First-principles data

compound	case	method	remark	breaking Ru-Cl bond distance at the TS [Å]	chlorine-aluminum distance in the activated complex (bond being formed) [Å]	ν_imag of the transition state (magnitude, slab frozen) [1/cm]	ΔE_ZPE‡ for the forward reaction [eV]
the reaction RuCl4* + Al* → RuCl3* + AlCl* on Ru(0001) precovered with 13.8 Al per nm²	1.02 nm² cell	rev-vdW-DF2	the surface itself rearranges; the barrier may be too low, as DFT didn't follow the whole path	2.76	2.45	162	-0.03